Calculated properties

compound, functional, remark, result
"fcc Rh bicrystal boundary of Σ3 asymmetric tilt type, (441)∥(225), tilt axis [11̄0]", r²SCAN, this method missed its lab check, grain boundary formation energy 0.733 J m-2; excess volume per unit area 0.17 angstrom
asymmetric 48.2° grain boundary (5 -7 1)/(-1 -1 1) (Σ15) in CsCl-type IrAl, RPBE, not checked against measurements, grain boundary formation energy 1.34 J m-2